Mg₂NiPdO₆ in R3 by RPA@r2SCAN => heat of formation -1.56 eV per atom
VMo in Pmmn by r2SCAN+D3(BJ)-ATM+SOC (remark: doubtful: it includes the strain energy of another functional's geometry) => heat of formation -0.09 eV per atom
β-zinc orthoarsenite by hybrid DFT (HSE06) (remark: doubtful: it includes the strain energy of another functional's geometry) => heat of formation -1.45 eV per atom
Nb4V3MoCr16 in P-43m by PET-OMat-S (machine-learned potential) => heat of formation 0.02 eV per atom
Ti₃SiGe₅ in C2 by DFT (PBEsol) => heat of formation -0.53 eV per atom
BiSF in P63mc by DFT (PBEsol) => heat of formation -1.25 eV per atom
NbIr₃AlSi in I4/mmm by MACE-MPA-0 (machine-learned potential) => heat of formation -0.71 eV per atom
ZrTa₅Ir₂ in P4̄m2 by DFT (PBEsol) => heat of formation -0.46 eV per atom
Y₉Al₃SO₂ in P3̄m1 by vdW-DF2 => heat of formation -1.24 eV per atom
Ca₂Ta₂Ni₁₁Pd in I4/mmm by DFT (PBEsol) => heat of formation -0.15 eV per atom
Al₆NP₃As₂ in Pm by DFT (PBEsol) => heat of formation -0.53 eV per atom
ordered Cd₀.₁Hg₀.₃Zn₀.₆S in Pm by SevenNet-l3i5 (machine-learned potential) => heat of formation -0.56 eV per atom
Mn₂IrSi in F4̄3m by DFT (r2SCAN) (remark: doubtful) => heat of formation -0.35 eV per atom
ordered AlAs₀.₄P₀.₄Sb₀.₂ in Imm2 by DFT (PBEsol) => heat of formation -0.40 eV per atom
MgPbBr₄ in P2/m by DFT-LDA (remark: doubtful: it includes the strain energy of another functional's geometry) => heat of formation -1.45 eV per atom
Ca₂LaAg₂Al₇ in R3̄m by DFT (PBEsol) => heat of formation -0.38 eV per atom